Within MS2, Na2InLaIBr5 (P1) is found to have a theoretical band gap of 3.12 eV.
Within PET-OMAD-S (machine-learned potential), Mg5S3Se2 (Cm) (-2.4% biaxial strain in the (001) plane) is found to have a V/N of 23.5 A^3/atom.
CaLaInSn (F-43m) was studied in DFT (PBEsol), where its B0 equals 47 GPa.
MoCuAl (Imma) was studied in DFT (PBEsol), where its intrinsic resistivity at 300 K equals 38.9 micro-ohm cm.